Simulation summary

crystal; space group; case; method; remark; result
HfTiSi2; P21/m; (010) surface, 7.4 Å film; PBEsol; -; D(E) averaged from about 0.2 eV below to about 0.2 eV above EF 0.602 states/eV per atom
NiCuAl2; P4/mmm; (110) surface, 4.1 Å film; PBE; -; D(E) averaged from about 0.2 eV below to about 0.2 eV above EF 0.360 states/eV per atom
L11 PdPt; -; (11-20) face, 9.8 Å thick layer; PBE; -; D(E) averaged from about 0.2 eV below to about 0.2 eV above EF 2.006 states/eV per atom
ordered Pt2Ge0.5Si0.5; No. 12; (010) face, 4.0 Å thick layer; r²SCAN; -; D(E) averaged from about 0.2 eV below to about 0.2 eV above EF 0.479 states/eV per atom
RuMoP; No. 189; (10-10) face, 10.5 Å thick layer; PBE; -; D(E) averaged from about 0.2 eV below to about 0.2 eV above EF 0.947 states/eV per atom
TiOBr (titanium oxybromide); No. 59; -; vdW-DF-C09; -; D(E) averaged from about 0.2 eV below to about 0.2 eV above EF 0.520 states/eV per atom
ordered W0.5Mo0.5; No. 65; (010) face, 13.4 Å thick layer; PBEsol; -; D(E) averaged from about 0.2 eV below to about 0.2 eV above EF 0.690 states/eV per atom
PtZrSi2; No. 31; -; rev-vdW-DF2; -; D(E) averaged from about 0.2 eV below to about 0.2 eV above EF 0.278 states/eV per atom
PdSi (palladium monosilicide); No. 59; (001) face, 5.0 Å thick layer; r2SCAN+rVV10; -; D(E) averaged from about 0.2 eV below to about 0.2 eV above EF 0.396 states/eV per atom
Ta2C (tantalum hemicarbide); No. 166; -; PBE; -; "D(E) averaged from about 0.2 eV below to about 0.2 eV above EF 0.602 states/eV per atom; average band velocity magnitude at EF 3.843 10⁵ m/s"
TiVGe2Si2; C2; (100) surface, 6.3 Å film; r²SCAN; -; D(E) averaged from about 0.2 eV below to about 0.2 eV above EF 0.627 states/eV per atom
Rh2CeP2; No. 129; (100) face, 8.2 Å thick layer; MS2; -; D(E) averaged from about 0.2 eV below to about 0.2 eV above EF 0.921 states/eV per atom
Cu2SrSb2; No. 129; (100) face, 9.0 Å thick layer; PBEsol; -; D(E) averaged from about 0.2 eV below to about 0.2 eV above EF 0.413 states/eV per atom
CuAl; -; thin film exposing the (11-20) face, ~10 Å thick; r2SCAN+D3(BJ); -; D(E) averaged from about 0.2 eV below to about 0.2 eV above EF 0.268 states/eV per atom
PtCoO2; R-3m; (11-20) surface, 7.0 Å film; r²SCAN; -; "D(E) averaged from about 0.2 eV below to about 0.2 eV above EF 0.307 states/eV per atom; spin polarisation in the vicinity of the Fermi level 58.02 %; highest spin moment of any atom 2.235 Bohr magnetons"
ordered Ta0.5Nb0.5; -; thin film exposing the (010) face, thickness ≈ 14 Å, indexed as {110} in the underlying cubic cell, Hf substituted for the outermost Nb; PW91; -; D(E) averaged from about 0.2 eV below to about 0.2 eV above EF 1.421 states/eV per atom
Pt8Ti; No. 139; (001) face, 7.9 Å thick layer; PBE; -; D(E) averaged from about 0.2 eV below to about 0.2 eV above EF 1.029 states/eV per atom
MoW2; No. 69; (001) face, 13.4 Å thick layer; PBE; -; D(E) averaged from about 0.2 eV below to about 0.2 eV above EF 0.625 states/eV per atom
ordered Hf0.25Ti0.75; No. 194; -; r²SCAN; -; D(E) averaged from about 0.2 eV below to about 0.2 eV above EF 0.963 states/eV per atom
ZrN (zirconium nitride); -; thin film exposing the (10-10) face, about 8 Å thick, with arsenic in place of the outermost nitrogen; r²SCAN; -; D(E) averaged from about 0.2 eV below to about 0.2 eV above EF 0.398 states/eV per atom
NiAs-type SnPt; -; (10-10) face, 14.3 Å thick layer; PBE; -; D(E) averaged from about 0.2 eV below to about 0.2 eV above EF 0.435 states/eV per atom
TaHfC2; No. 123; (110) face, 9.0 Å thick layer; PBEsol; -; D(E) averaged from about 0.2 eV below to about 0.2 eV above EF 0.219 states/eV per atom
NiRu; -; thin film exposing the (101) face, roughly 8 Å in thickness, corresponding to a {111} face of the cubic parent; LDA; -; D(E) averaged from about 0.2 eV below to about 0.2 eV above EF 1.490 states/eV per atom
bcc molybdenum; -; (001) face, 6.3 Å thick layer; PBE; -; D(E) averaged from about 0.2 eV below to about 0.2 eV above EF 1.304 states/eV per atom
PtCuGaAs; P3m1; -; PBE; -; "D(E) averaged from about 0.2 eV below to about 0.2 eV above EF 0.364 states/eV per atom; average band velocity magnitude at EF 6.978 10⁵ m/s"
ThCr2Si2-type Ni2BaAs2; -; (101) face, 3.8 Å thick layer; PBEsol; -; D(E) averaged from about 0.2 eV below to about 0.2 eV above EF 0.431 states/eV per atom
ReW2S6; No. 8; -; optB88-vdW; -; D(E) averaged from about 0.2 eV below to about 0.2 eV above EF 0.537 states/eV per atom
RhRu2; No. 63; (001) face, 6.4 Å thick layer; PBEsol; -; D(E) averaged from about 0.2 eV below to about 0.2 eV above EF 1.394 states/eV per atom
IrNi2Cu; Pmmm; (110) surface, 6.3 Å film; PBEsol; -; D(E) averaged from about 0.2 eV below to about 0.2 eV above EF 1.643 states/eV per atom
CoSc3C4; No. 71; (100) face, 8.5 Å thick layer; PW91; -; D(E) averaged from about 0.2 eV below to about 0.2 eV above EF 0.600 states/eV per atom
Zr3CN2; No. 164; (10-10) face, 11.3 Å thick layer; RPBE; -; D(E) averaged from about 0.2 eV below to about 0.2 eV above EF 0.317 states/eV per atom
PbGe; No. 216; (110) face, 11.4 Å thick layer; LDA; doubtful; D(E) averaged from about 0.2 eV below to about 0.2 eV above EF 0.205 states/eV per atom